Calculated properties

Crystal & Symmetry & Case & Functional & Remark & Result & observed \\
\hline
YTaO4 & P21 & - & PBE0@PBE & - & computed bandgap 5.76 eV & YTaO4 (phase not stated): optical gap 5.0 eV (luminescence excitation spectrum) \\
Al$_3$In$_2$ScN$_6$ (10$\bar{1}$0) & P31m, #157 & 14.8 Å film & PET-OMAD-S (machine-learned potential) & - & γ$_{surf}$ 1.46 J/m^2 & - \\
gray antimony (Sb) & - & (11$\bar{2}$0) face, 8.7 Å film & GGA-PBEsol & doubtful: it includes the strain energy of another functional's geometry & γ$_{surf}$ 0.44 J/m^2 & - \\
SiGe & P3m1 & - & GGA-PBE & - & computed bandgap 0.62 eV & Si0.5Ge0.5 (alloy, amorphous): optical gap 1.45 eV (film, hydrogenated a-Si,Ge:H, about 50 at.% Ge, glow discharge, Tauc plot) \\
NbTaC$_2$ & P$\bar{6}$m2, #187 & - & GGA-PBE & - & mean atomic volume 13.2 Å3/atom & - \\
ZnO & F-43m & neutral Zn vacancy, 32-atom cell, Zn-rich & r2SCAN+D4 & - & formation energy 6.17 eV & - \\
Sn$_2$SiGe$_7$ & Cm, #8 & V$_\text{Ge}^{×}$ defect (site 7 of 7), 30-atom cell, from the pure elements & SevenNet-0 (machine-learned potential) & - & formation energy 1.44 eV & - \\
TaNbN2 & P-3m1 & neutral N vacancy (next to 3 Nb and 3 Ta), 32-atom cell & GGA-PBEsol & - & mean outward NN displacement Δr around the defect -0.014 Å; greatest distance moved by any host atom 0.034 Å & - \\
Si$_5$C & I$\bar{4}$m2, #119 & N$_\text{C}$ defect, 1 in 5 & GGA-PBEsol & - & substitution energy E$_{sub}$ -0.65 eV & - \\
1T-NbS$_2$ & P$\bar{3}$m1, #164 & sheet, 1 layer & PBE+D3(BJ) & - & avg. NN distance r$_{NN}$ 2.474 Å; vertical distance between the top and bottom atoms 3.098 Å; unit-cell parameter a 3.341 Å & - \\
SnGeSi$_2$O$_8$ & P1, #1 & - & SevenNet-0 (machine-learned potential) & - & mean atomic volume 17.7 Å3/atom & - \\
spinel Zn2SnO4 & Fd-3m & neutral O vacancy, 28-atom cell, from the pure elements & GGA-PBE & - & formation energy 2.41 eV & - \\
Ge$_2$PBr & Pmn2$_1$, #31 & sheet, 2 layers & rev-vdW-DF2 & - & hole effective mass (harmonic mean over directions) 0.440 mₑ & - \\
Si$_3$CGe$_2$ & P3m1, #156 & - & DFT-LDA & - & electronic density of states near the Fermi level (within about 0.4 eV) 0.127 states/eV per atom & - \\
ScHf2C3 & P-3m1 & (10-10) surface, 5.7 Å film & GGA-PBEsol & - & γ$_{surf}$ 3.94 J/m^2 & - \\
ε-Ti2N & P42/mnm & neutral H interstitial, 24-atom cell, Ti-rich & GGA-PBEsol & - & formation energy -0.65 eV & - \\
Zr$_2$S$_3$Se & P3m1, #156 & Se$_\text{S}^{×}$ defect (site 3 of 3), 54-atom cell, from the pure elements & DFT-LDA & doubtful: it includes the strain energy of another functional's geometry & formation energy 0.61 eV & - \\
B1 VC (001) & - & 18.8 Å film & GGA-PBE & - & work function 4.27 eV & VC (Fm-3m): work function 3.85 eV (298 K) \\
CrMoC$_2$ (10$\bar{1}$0) & P$\bar{3}$m1, #164 & 9.7 Å film & GGA-PBEsol & doubtful & avg. NN distance r$_{NN}$ 2.025 Å; height difference between the highest and lowest nuclei in the film 8.343 Å; shortest nearest-neighbor distance 1.939 Å & - \\
HfZr2TiSi4 & Pm & - & GGA-PBE & - & unit-cell parameter a 6.892 Å; b-axis lattice constant 3.763 Å; c lattice constant 10.45 Å; density 6.386 g/cm^3; avg. NN distance r$_{NN}$ 2.573 Å; β (conventional cell) 90.47 deg & - \\
TiTaC$_2$ (110) & P4/mmm, #123 & 6.6 Å film & GGA-PBEsol & - & avg. NN distance r$_{NN}$ 2.129 Å; height difference between the highest and lowest nuclei in the film 4.489 Å; shortest nearest-neighbor distance 2.070 Å & - \\
SiSe$_2$ (110) & I$\bar{4}$2d, #122 & 12.1 Å film & AM05 & - & computed bandgap 1.97 eV & bulk SiSe2 (phase not stated): band gap 2.4 eV \\
CoRh & - & (100) film, about 8 Å thick ({0001} on the underlying hexagonal axes), with Ni for the outermost Co & GGA-PBEsol & - & work function 5.20 eV & - \\
CaCl2 & R-3m & S substituting for Cl, 1 in 32 & DFT-LDA & doubtful: it includes the strain energy of another functional's geometry & substitution energy E$_{sub}$ 3.30 eV & - \\